First-principles data

Compound	Symmetry	Theory	Result
tetragonal Ba2CuUO6	I4/m, #87	r²SCAN+U	magnetic moment 0.0 μ_B/atom
triclinic (HCl)(Cl2)	P-1, #2	r²SCAN+rVV10	ΔEf -0.4 eV atom⁻¹
KCdPdCl6	C2	r²SCAN+rVV10	Vzz at the K nucleus -1.00 ×10²¹ V/m²; EFG asymmetry parameter η at the K site 0.29; magnitude of the K quadrupole coupling constant 1.46 MHz; highest zero-field quadrupole resonance frequency of the K nuclei 0.738 MHz; Vzz at the Cd nucleus 4.40 ×10²¹ V/m²; EFG asymmetry parameter η at the Cd site 0.71
monoclinic K6Co2O7	P21/c, #14	r²SCAN+U	electron effective mass me* at 5° from a 18 m_e